Simulation summary

compound  space group  experimental value  functional  result
tetragonal CaFe₄As₂  P4₂/mnm, tetragonal  -  r2SCAN meta-GGA  net moment 1.59 μB per atom
orthorhombic Mn₂OCl₂  Fddd, orthorhombic  -  r2SCAN+U  calculated least direct gap 3.19 eV
hexagonal PI₃  P6₃, hexagonal  -  HSE06 hybrid DFT  calculated band gap 2.82 eV
cubic PbFeO₃  Pm3̄m, cubic  -  r2SCAN meta-GGA  calculated band gap 0.00 eV
cubic CeScS₂  Fd3̄m, cubic  -  DFT (PBE)  shear modulus 44 GPa; Young's modulus 114 GPa
YN  P63/mmc  YN (Fm-3m): cohesive energy 1197 kJ/mol, or 6.203 eV per atom (heats of formation); YN (cubic, Fm-3m): density 5.9 g/cm³ (theoretical (fully dense) density)  DFT (PBE)  density 4.95 g/cm³; energy above competing phases 88 meV/atom; cohesive energy 6.35 eV/atom
hexagonal YAuSi  P6₃/mmc, hexagonal  -  DFT (PBE)  density 8.34 g/cm³; energy above competing phases -70 meV/atom; cohesive energy 4.78 eV/atom; states at Fermi level 0.45 per eV per atom
orthorhombic Rb₂PdI₅  Cmmm, orthorhombic  -  r2SCAN+rVV10  volume 41.6 Å³ per atom